DFT results

Sr2PdAuIn4 (space group Amm2); DFT (r2SCAN); mean Bader effective charge QB of Sr 1.37 e; mean Bader effective charge QB of Pd -1.07 e; mean Bader effective charge QB of Au -1.31 e; mean Bader effective charge QB of In -0.09 e
Pt6CrTi (space group P4/mmm); DFT (r2SCAN); mean Bader effective charge QB of Ti 1.70 e; mean Bader effective charge QB of Cr 1.15 e; mean Bader effective charge QB of Pt -0.47 e
K3CuF7 (space group P4/mbm); DFT (r2SCAN); mean Bader effective charge QB of K 0.91 e; mean Bader effective charge QB of Cu 1.81 e; mean Bader effective charge QB of F -0.65 e
NbInSrBaO6 (space group F-43m); DFT (r2SCAN); mean Bader effective charge QB of Ba 1.59 e; mean Bader effective charge QB of Sr 1.66 e; mean Bader effective charge QB of In 1.99 e; mean Bader effective charge QB of Nb 2.86 e; mean Bader effective charge QB of O -1.35 e
BiGdO4 (space group C2/c); DFT (r2SCAN); mean Bader effective charge QB of Gd 2.23 e; mean Bader effective charge QB of Bi 2.56 e; mean Bader effective charge QB of O -1.20 e
Fe8NbHf3 (space group R3m); DFT (r2SCAN); mean Bader effective charge QB of Hf 1.34 e; mean Bader effective charge QB of Nb 0.75 e; mean Bader effective charge QB of Fe -0.60 e
Hf2Sb3Te (space group Cm); r²SCAN+rVV10; mean Bader effective charge QB of Hf 1.48 e; mean Bader effective charge QB of Sb -0.67 e; mean Bader effective charge QB of Te -0.96 e
Pb3NiCe5 (space group P63/mcm); DFT (r2SCAN); mean Bader effective charge QB of Ce 1.27 e; mean Bader effective charge QB of Ni -1.24 e; mean Bader effective charge QB of Pb -1.70 e